| formula | symmetry | case | method | result | experiment |
|---|---|---|---|---|---|
| TiCo$_2$NiSi$_5$ (titanium cobalt nickel silicide) | P3m1, trigonal | - | DFT (r2SCAN) | cell parameter a 3.816 angstrom; unit cell dimension c 9.405 angstrom; ρ$_{calc}$ 5.109 g cm⁻³; average nearest-neighbour interatomic distance 2.310 angstrom | - |
| skutterudite LaOs$_4$As$_{12}$ | - | at 6 GPa | DFT (r2SCAN) | cell parameter a 8.471 angstrom; ρ$_{calc}$ 9.828 g cm⁻³; average nearest-neighbour interatomic distance 2.482 angstrom; minimum first-shell coordination distance d$_{min}$ of La 3.222 angstrom; longest La–X distance (X = first-shell neighbor) 3.222 angstrom; relative volume change -3.698 % | LaOs4As12 (filled skutterudite, Im-3) at ambient pressure: a = 8.544 Å |
| UCdO$_4$ (uranium cadmium oxide) | R$\bar{3}$m, rhombohedral | (0001) in-plane biaxial strain of +4.5% | DFT (r2SCAN) | cell parameter a 4.025 angstrom; unit cell dimension c 16.67 angstrom; ρ$_{calc}$ 8.827 g cm⁻³; minimum first-shell coordination distance d$_{min}$ of U 1.927 angstrom; longest U–X distance (X = first-shell neighbor) 2.373 angstrom; strain perpendicular to the (0001) plane -5.470 % | unstrained UCdO4 (α, R-3m): a = 3.864, c = 17.46 Å (powder diffraction) |
| Rh-Ni-Cu compound RhNi$_3$Cu$_4$ | I4/mmm, tetragonal | - | DFT (r2SCAN) | cell parameter a 3.558 angstrom; unit cell dimension c 14.44 angstrom; ρ$_{calc}$ 9.687 g cm⁻³; average nearest-neighbour interatomic distance 2.493 angstrom; minimum first-shell coordination distance d$_{min}$ of Cu 2.485 angstrom; longest Cu–X distance (X = first-shell neighbor) 2.581 angstrom | - |